DFT results

Formula  Space group  Functional  Result
lammerite (copper(II) arsenate)  -  r²SCAN+U  mean Bader basin volume (Cu) 10.1 Å³; mean Bader basin volume (As) 7.4 Å³; mean Bader basin volume (O) 12.9 Å³
C₉H₁₁NO₅  #4  r²SCAN+rVV10  mean Bader basin volume (C) 6.9 Å³; mean Bader basin volume (H) 6.2 Å³; mean Bader basin volume (O) 15.5 Å³; mean Bader basin volume (N) 10.8 Å³
La₂GaSn  #11  r²SCAN  mean Bader basin volume (La) 27.1 Å³; mean Bader basin volume (Ga) 30.1 Å³; mean Bader basin volume (Sn) 36.9 Å³
Pd₈PtZn₂  #12  r²SCAN  mean Bader basin volume (Pd) 15.3 Å³; mean Bader basin volume (Pt) 17.4 Å³; mean Bader basin volume (Zn) 10.8 Å³
C₁₄H₁₅NO  #2  r²SCAN+rVV10  mean Bader basin volume (C) 10.3 Å³; mean Bader basin volume (H) 6.0 Å³; mean Bader basin volume (O) 15.4 Å³; mean Bader basin volume (N) 12.0 Å³
TlYI₄  #12  r²SCAN+rVV10  mean Bader basin volume (Tl) 33.9 Å³; mean Bader basin volume (Y) 16.0 Å³; mean Bader basin volume (I) 50.2 Å³
Pt₃Bi₅Te  #10  r²SCAN+rVV10  mean Bader basin volume (Pt) 23.9 Å³; mean Bader basin volume (Bi) 27.3 Å³; mean Bader basin volume (Te) 28.2 Å³
PbRuCl₆  #12  r²SCAN+rVV10  mean Bader basin volume (Pb) 25.1 Å³; mean Bader basin volume (Ru) 12.5 Å³; mean Bader basin volume (Cl) 28.2 Å³
NaCd₂AlSe₄  #121  r²SCAN+rVV10  mean Bader basin volume (Na) 10.3 Å³; mean Bader basin volume (Cd) 22.3 Å³; mean Bader basin volume (Al) 6.1 Å³; mean Bader basin volume (Se) 39.0 Å³
(NH4)2SO3·H2O  P21/c  r²SCAN+rVV10  mean Bader basin volume (N) 17.3 Å³; mean Bader basin volume (H) 2.4 Å³; mean Bader basin volume (S) 14.7 Å³; mean Bader basin volume (O) 18.0 Å³
Hg₂Ta₂O₇  #227  r²SCAN  mean Bader basin volume (Hg) 18.5 Å³; mean Bader basin volume (Ta) 8.8 Å³; mean Bader basin volume (O) 12.8 Å³
Tm₂ReB₆  #55  r²SCAN  mean Bader basin volume (Tm) 12.5 Å³; mean Bader basin volume (Re) 15.2 Å³; mean Bader basin volume (B) 9.0 Å³